According to PBEsol (partly with r2SCAN force constants) + T-matrix, substitutional Ag (Ag_Si) in elemental silicon-I (in the q = +1 charge state) (remark: not checked against measurements; rough, as its electronic state depends on the k-points; the force constants are rough; sensitive to a small gap between the defect's levels) has a phonon-scattering resonance frequency f_res of 1.4 THz. At the HSE06 (partly with r2SCAN force constants) + T-matrix level, Zn incorporated on the Si sublattice (Zn_Si) in β-trisilicon tetranitride (in the q = -2 charge state) (remark: not checked against measurements; the defect's scattering is probably a little low; a weak resonance can come from the cell's size; this method makes the pure crystal's conductivity far too high) shows a phonon-scattering resonance frequency f_res of 4.8 THz. At the HSE06 (partly with r2SCAN force constants) + T-matrix level, a substitutional manganese dopant in diamond (C) (in the q = -1 charge state) (remark: not checked against measurements; from a small supercell, whose images affect the defect strongly) shows a phonon-scattering resonance frequency f_res of 8.8 THz. At the HSE06 (partly with r2SCAN force constants) + T-matrix level, Au in an interstitial position (Au_i) in 3C-carborundum [F-43m] (in the q = +1 charge state) (remark: not checked against measurements; the defect's scattering is probably a little low; a weak resonance can come from the cell's size; from a small supercell, whose images affect the defect strongly) shows a phonon-scattering resonance frequency f_res of 2.2 THz. According to PBEsol (partly with r2SCAN force constants) + T-matrix, Er incorporated on the Al sublattice (Er_Al) in α-aluminum(III) oxide [R-3c] (zero net charge) (remark: not checked against measurements) has a phonon-scattering resonance frequency f_res of 2.9 THz. According to r2SCAN + T-matrix, Ru incorporated on the In sublattice (Ru_In) in cubic indium monophosphide [F-43m] (in the q = +1 charge state) (remark: not checked against measurements; the defect's scattering is probably a little low; a weak resonance can come from the cell's size) has a phonon-scattering resonance frequency f_res of 2.9 THz. According to r2SCAN + T-matrix, H incorporated on the N sublattice (H_N) in hexagonal gallium mononitride (neutral, H relaxed off-center, resembling a vacancy-interstitial pair) (remark: not checked against measurements) has a phonon-scattering resonance frequency f_res of 2.5 THz. At the r2SCAN + T-matrix level, Sb on B's site in BN [F-43m] (charge +1, 1 unpaired electron) (remark: not checked against measurements; the defect's scattering is probably a little low; a weak resonance can come from the cell's size; leaves out scattering by the defect's spin or reorientation) shows a phonon-scattering resonance frequency f_res of 5.3 THz.